First-principles data

Cs2HfF6 [P-3m1] / DD-RSH-CAM with spin-orbit coupling / theoretical DD-RSH-CAM E_g(min. direct) − E_g(fundamental): 0.00 eV
stannite-type Ag2ZnSnS4 / DD-RSH-CAM with spin-orbit coupling / theoretical DD-RSH-CAM E_g(min. direct) − E_g(fundamental): 0.00 eV
high carnegieite (NaAlSiO4) / DD-RSH-CAM / theoretical DD-RSH-CAM E_g(min. direct) − E_g(fundamental): 0.04 eV
MgHgO2 [R-3m] / DD-RSH-CAM with spin-orbit coupling / theoretical DD-RSH-CAM E_g(min. direct) − E_g(fundamental): 0.51 eV
clinopyroxene-type LiVO3 / DD-RSH-CAM / theoretical DD-RSH-CAM E_g(min. direct) − E_g(fundamental): 0.12 eV
SnB4O7 [Pmn21] / DD-RSH-CAM with spin-orbit coupling / theoretical DD-RSH-CAM E_g(min. direct) − E_g(fundamental): 0.66 eV
AuScO2 [P6_3/mmc] / DD-RSH-CAM with spin-orbit coupling / theoretical DD-RSH-CAM E_g(min. direct) − E_g(fundamental): 0.00 eV
NaTa3O8 [Ibam] / DD-RSH-CAM with spin-orbit coupling / theoretical DD-RSH-CAM E_g(min. direct) − E_g(fundamental): 0.18 eV
forsterite (Mg2SiO4) [Pnma] / DD-RSH-CAM / theoretical DD-RSH-CAM E_g(min. direct) − E_g(fundamental): 0.00 eV
Cs2GeTe3O12 [R-3m] / DD-RSH-CAM with spin-orbit coupling / theoretical DD-RSH-CAM E_g(min. direct) − E_g(fundamental): 0.29 eV
Zn2SiS4 [I-42m] / DD-RSH-CAM with spin-orbit coupling / theoretical DD-RSH-CAM E_g(min. direct) − E_g(fundamental): 0.26 eV
BaSn3O4 [P-62c] / DD-RSH-CAM with spin-orbit coupling / theoretical DD-RSH-CAM E_g(min. direct) − E_g(fundamental): 0.00 eV